Formula & System & Functional & Remark & Result \\
\hline
glassy WO$_{3}$ & cerium-on-tungsten substitution (Ce$_{W}$) & HSE06 & this method missed its lab check; a learned potential made the glass; often inside a band & standard deviation over sites of the vertical level above valence band (charge -2 to -3) 0.13 eV \\
glassy Al$_{25.8}$Ti$_{7.6}$Sr$_{6.4}$O$_{60.2}$ & - & r2SCAN+rVV10 & a learned potential made the glass & harmonic heat capacity (100 K) 0.234 J/(g K); harmonic heat capacity (150 K) 0.375 J/(g K); harmonic heat capacity (200 K) 0.493 J/(g K); harmonic heat capacity (250 K) 0.588 J/(g K); harmonic heat capacity (300 K) 0.663 J/(g K); harmonic heat capacity (400 K) 0.764 J/(g K) \\
hydrogenated amorphous silicon, with 10% H & electrons trapped by the film itself, mean over sites & HSE06 & this method missed its lab check in oxides; a learned potential made the glass & vertical level above valence band (charge -1 to 0) 1.03 eV; vertical level below conduction band (charge -1 to 0) 0.49 eV \\
amorphous Ge27Se50S23 & - & r2SCAN+rVV10 & a learned potential made the glass; this method failed its lab check; its conductivities tend to be low & Allen-Feldman thermal conductivity (100 K) 0.125 W/(m K); Allen-Feldman thermal conductivity (150 K) 0.134 W/(m K); Allen-Feldman thermal conductivity (200 K) 0.138 W/(m K); Allen-Feldman thermal conductivity (250 K) 0.141 W/(m K); Allen-Feldman thermal conductivity (400 K) 0.144 W/(m K); Allen-Feldman thermal conductivity (500 K) 0.144 W/(m K) \\
glassy SiCNO (atomic ratio Si:C:N:O = 22:54:14:10, mass density 2.592 g cm⁻³) & - & r2SCAN+rVV10 & a learned potential made the glass & harmonic heat capacity (100 K) 0.168 J/(g K); harmonic heat capacity (150 K) 0.323 J/(g K); harmonic heat capacity (200 K) 0.476 J/(g K); harmonic heat capacity (250 K) 0.616 J/(g K); harmonic heat capacity (300 K) 0.740 J/(g K); harmonic heat capacity (400 K) 0.940 J/(g K) \\
glassy Al$_{18.3}$Na$_{12.3}$Si$_{11.9}$O$_{57.4}$ & - & r2SCAN+rVV10 & a learned potential made the glass; this method failed its lab check; its conductivities tend to be low & Allen-Feldman thermal conductivity at 300 K 0.912 W/(m K); thermal diffusivity at 300 K 0.443 mm²/s \\
glassy GeTeSe (atomic ratio Ge:Te:Se = 34:40:26) & - & r2SCAN+rVV10 & a learned potential made the glass & harmonic heat capacity (100 K) 0.192 J/(g K); harmonic heat capacity (150 K) 0.222 J/(g K); harmonic heat capacity (200 K) 0.237 J/(g K); harmonic heat capacity (250 K) 0.244 J/(g K); harmonic heat capacity (300 K) 0.248 J/(g K); harmonic heat capacity (400 K) 0.253 J/(g K) \\
amorphous Ni81Zr19 & - & r2SCAN & a learned potential made the glass & density 8.58 g/cm³ \\
glassy Hf$_{13.6}$Zr$_{12.5}$La$_{8.7}$O$_{65.2}$ & - & r2SCAN+rVV10 & a learned potential made the glass & density 7.23 g/cm³ \\
glassy Al–Si–O–N (21.8 at.% Al, 16.4 at.% Si, 54.4 at.% O and 7.4 at.% N) & - & r2SCAN & a learned potential made the glass & formation energy -2.753 eV/atom \\
amorphous Fe80P11Co9 & - & r2SCAN & a learned potential made the glass & harmonic heat capacity (100 K) 0.244 J/(g K); harmonic heat capacity (150 K) 0.334 J/(g K); harmonic heat capacity (200 K) 0.382 J/(g K); harmonic heat capacity (250 K) 0.409 J/(g K); harmonic heat capacity (300 K) 0.425 J/(g K); harmonic heat capacity (400 K) 0.443 J/(g K) \\
glassy Ta$_{16.5}$Hf$_{7.6}$Ti$_{1.8}$Te$_{4.6}$O$_{69.4}$ & - & r2SCAN+rVV10 & a learned potential made the glass & density 7.346 g/cm³; Young's modulus 89.802 GPa; mean coordination of the cations 5.569; mean bond length 2.001 Å; formation energy -2.929 eV/atom \\
glassy SiB:H (13 at.% Si, 78 at.% B and 9 at.% H, mass density 1.985 g cm⁻³) & - & r2SCAN+rVV10 & a learned potential made the glass & harmonic heat capacity (100 K) 0.214 J/(g K); harmonic heat capacity (150 K) 0.440 J/(g K); harmonic heat capacity (200 K) 0.677 J/(g K); harmonic heat capacity (250 K) 0.895 J/(g K); harmonic heat capacity (300 K) 1.08 J/(g K); harmonic heat capacity (400 K) 1.36 J/(g K) \\
glassy InGaZnO$_{4}$ & barium-on-indium substitution (Ba$_{In}$), mean over sites & HSE06 & this method missed its lab check; a learned potential made the glass & vertical level above valence band (charge 0 to -1) 2.43 eV; vertical level below conduction band (charge 0 to -1) 0.24 eV \\
glassy GeAsSeS (atomic ratio Ge:As:Se:S = 19:17:31:33) & - & r2SCAN+rVV10 & a learned potential made the glass & density 3.557 g/cm³; Young's modulus 14.954 GPa; mean coordination 2.550; mean bond length 2.322 Å; formation energy -0.174 eV/atom \\
glassy Si$_{31.4}$Ta$_{1.7}$O$_{66.9}$ & - & a learned potential & - & density 2.433 g/cm³; number density 65.018 atoms/nm³; mean coordination of the cations 4.048 \\
amorphous 53.2Ta2O5-22.9Bi2O3-16.5ZnO-7.3Al2O3 (mol%) & - & r2SCAN+rVV10 & a learned potential made the glass & harmonic heat capacity (500 K) 0.341 J/(g K); harmonic heat capacity (600 K) 0.352 J/(g K) \\
glassy Zr$_{2}$Al$_{2}$O$_{7}$ & tantalum-on-zirconium substitution (Ta$_{Zr}$) & HSE06 & this method failed its lab check; a learned potential made the glass & standard deviation over sites of the transition level above valence band (+1/0) 0.34 eV; standard deviation over sites of the transition level above valence band (0/-1) 0.23 eV; standard deviation over sites of the transition level above valence band (+1/-1) 0.18 eV \\
amorphous Ge37Te55Se8 & - & r2SCAN & a learned potential made the glass & static dielectric constant 23.460 \\
glassy Al$_{17.4}$Hf$_{12}$Ti$_{6.9}$O$_{63.8}$ & - & r2SCAN+rVV10 & a learned potential made the glass & harmonic heat capacity (100 K) 0.154 J/(g K); harmonic heat capacity (150 K) 0.249 J/(g K); harmonic heat capacity (200 K) 0.330 J/(g K); harmonic heat capacity (250 K) 0.393 J/(g K); harmonic heat capacity (300 K) 0.442 J/(g K); harmonic heat capacity (400 K) 0.507 J/(g K) \\
amorphous TiO2 & Hf on Ti's site, mean over sites & HSE06 & this method missed its lab check; a learned potential made the glass & vertical level above valence band (charge +1 to 0) 2.31 eV; vertical level below conduction band (charge +1 to 0) 1.93 eV \\
amorphous Fe67Zr20Co13 & - & r2SCAN & a learned potential made the glass & density 7.551 g/cm³; mean coordination 12.505; mean bond length 2.709 Å; formation energy 0.035 eV/atom \\
amorphous Si58Al24Sr11B7 oxide & - & r2SCAN+rVV10 & a learned potential made the glass; this method failed its lab check; its conductivities tend to be low & Allen-Feldman thermal conductivity (100 K) 0.414 W/(m K); Allen-Feldman thermal conductivity (150 K) 0.573 W/(m K); Allen-Feldman thermal conductivity (200 K) 0.685 W/(m K); Allen-Feldman thermal conductivity (250 K) 0.765 W/(m K); Allen-Feldman thermal conductivity (400 K) 0.905 W/(m K); Allen-Feldman thermal conductivity (500 K) 0.955 W/(m K) \\
glassy La$_{2}$Hf$_{2}$O$_{7}$ & sodium in an interstitial position (Na$_{i}$) & HSE06 & this method failed its lab check; a learned potential made the glass; the carrier often lies away from the defect & standard deviation over sites of the transition level above valence band (+1/0) 0.22 eV \\
amorphous Ni76Si24 & - & r2SCAN & a learned potential made the glass & density 7.880 g/cm³; mean coordination 12.04; mean bond length 2.464 Å; formation energy -0.308 eV/atom \\
amorphous Si61B39 at 2.450 g/cm³ & - & r2SCAN+rVV10 & a learned potential made the glass & pressure -0.3 GPa \\
glassy GeAsSeS (atomic ratio Ge:As:Se:S = 18:32:31:19) & - & r2SCAN+rVV10 & a learned potential made the glass & harmonic heat capacity (500 K) 0.359 J/(g K); harmonic heat capacity (600 K) 0.362 J/(g K) \\
glassy SiO$_{2}$ & lead-on-silicon substitution (Pb$_{Si}$), mean over sites, Fermi level at the valence band's top, against fcc Pb and Si & r2SCAN & the same calculation in HSE06 failed its lab check; a learned potential made the glass & formation energy (charge +1) 8.24 eV; formation energy (charge 0) 7.91 eV; formation energy (charge -1) 11.05 eV; formation energy (charge -2) 15.05 eV \\
amorphous Ge48Sn13Te23Se16 & - & r2SCAN+rVV10 & a learned potential made the glass & harmonic heat capacity (100 K) 0.200 J/(g K); harmonic heat capacity (150 K) 0.232 J/(g K); harmonic heat capacity (200 K) 0.247 J/(g K); harmonic heat capacity (250 K) 0.255 J/(g K); harmonic heat capacity (300 K) 0.259 J/(g K); harmonic heat capacity (400 K) 0.264 J/(g K) \\
glassy TeO$_{2}$ & arsenic-on-tellurium substitution (As$_{Te}$), mean over sites & HSE06 & this method failed its lab check; a learned potential made the glass & transition level above valence band (+1/0) 2.46 eV; transition level below conduction band (+1/0) 1.46 eV; transition level above valence band (0/-1) 0.84 eV; transition level below conduction band (0/-1) 3.09 eV; transition level above valence band (+1/-1) 1.65 eV; transition level below conduction band (+1/-1) 2.27 eV \\
glassy Ge$_{7.3}$Te$_{26}$O$_{66.7}$ & - & r2SCAN with HSE06's shift & a learned potential made the glass & theoretical Tauc gap 3.768 eV; refractive index at 633 nm 2.075 \\
glassy Zr$_{20.9}$Ta$_{6.6}$La$_{5.6}$O$_{66.8}$ & - & r2SCAN+rVV10 & a learned potential made the glass; this method failed its lab check; its conductivities tend to be low & Allen-Feldman thermal conductivity (100 K) 0.424 W/(m K); Allen-Feldman thermal conductivity (150 K) 0.593 W/(m K); Allen-Feldman thermal conductivity (200 K) 0.716 W/(m K); Allen-Feldman thermal conductivity (250 K) 0.803 W/(m K); Allen-Feldman thermal conductivity (400 K) 0.940 W/(m K); Allen-Feldman thermal conductivity (500 K) 0.982 W/(m K) \\